Calculations on L12 trinickel silicide (at the lattice parameters of Ni3Ge) with PBEsol yield a largest atomic spin magnetic moment of 0.000 μB, a Poisson's ratio (Hill) of 0.275, a longitudinal wave speed cL in a polycrystal of 6.404 km s⁻¹, a S-wave velocity of the polycrystalline material of 3.566 km s⁻¹ and a ΘD (elastic) of 531.9 K.
With r²SCAN, we obtain for tetragonal indium cobalt fluoride In2CoF4 (space group I4/mmm) a largest atomic spin magnetic moment of 2.601 μB, a density of states within about 0.2 eV of the Fermi energy of 0.690 states/eV per atom and a spin polarization near EF of -100 %.
Calculations on CdMnSe2 (space group Cm) with PBEsol yield a largest atomic spin magnetic moment of 4.141 μB.
With PBEsol, we obtain for SrY2CoO5 (space group Immm) (-1.2% biaxial strain in the (001) plane) (remark: doubtful: the k-mesh, or the interpolation on it, may be too coarse) a largest atomic spin magnetic moment of 1.686 μB.